Computed values

Compound	Symmetry	Method	Result
Al₂MnTi	#123	r²SCAN	closest Mn–Al contact distance 2.66 Å; shortest Ti–Ti distance 2.80 Å
In₂O₆SnSr	#146	r²SCAN	electron effective mass m* 0.26 m₀
C6H12ClNO2	P21	r2SCAN+rVV10	electron effective mass mn* (density of states) 9.7 m₀; effective conduction band density of states (300 K) 7.6e+20 per cm³; energy separation to the next conduction band 0.04 eV; effective hole mass 6.9 m₀; hole density-of-states effective mass 12 m₀; effective valence band density of states (300 K) 1e+21 per cm³
Mg2ZnTe3	Cc	r2SCAN+rVV10 shifted to the HSE06 gap	direct-transition absorption onset at α = 1 × 10⁴ cm⁻¹ 2.97 eV; theoretical offset of the absorption onset above the band gap 0.04 eV; direct-transition absorption onset at α = 10 × 10⁴ cm⁻¹ 3.68 eV; absorption coefficient at 589 nm from direct transitions 0.00 per μm; ideal solar cell efficiency η (thickness L = 0.5 μm, direct absorption) 4.8 %
PuRh2	Fd-3m	r²SCAN	magnetic moment per atom 1.62 μB per atom
LuS₂Tl	#194	HSE06	theoretical Eg^dir 3.03 eV; theoretical energy gap including spin-orbit interaction 1.50 eV; theoretical SOC-corrected minimum direct gap 2.88 eV
NiPt₄Si₃Sr₂	#115	r²SCAN	G-modulus 35.9 GPa; Young's modulus of elasticity 98.6 GPa; Poisson's ratio 0.37; theoretical density 10 g/cm3; bulk modulus B 129 GPa; A^U 1.3
C₂₆H₂₂Ag₂F₁₄O₄S₂	#2	r2SCAN+rVV10	principal EFG component Vzz at the Ag site 10.3 ×10²¹ V/m²; asymmetry parameter η of the Ag EFG tensor 0.95; principal EFG component Vzz at the S site -19.6 ×10²¹ V/m²; asymmetry parameter η of the S EFG tensor 0.73; absolute value of the nuclear quadrupole coupling constant of sulfur 32.9 MHz; max. NQR freq. (S) 17.9 MHz
Tl2MnBr2Cl2	C2/m	HSE06	theoretical energy band gap 3.66 eV
DyPdTl	#189	r²SCAN	400–700 nm absorption cross section per volume of a sphere in water in the small-particle limit 15 μm²/μm³; 700–1350 nm absorption cross section per volume of a sphere in water in the small-particle limit 6.0 μm²/μm³
C18H20N4	P-1	r2SCAN+rVV10	Pugh's ratio B/G 2.41; longitudinal wave speed cL 3.61 km s⁻¹; speed of sound (transverse waves) 1.86 km s⁻¹; Debye velocity 2.09 km s⁻¹; Debye temperature (ΘD) 301 K; minimum lattice thermal conductivity κ_min 0.96 W/m-K
BaBi₂CdRb₂	#26	HSE06	theoretical Eg^dir 0.20 eV; theoretical energy gap including spin-orbit interaction 0.00 eV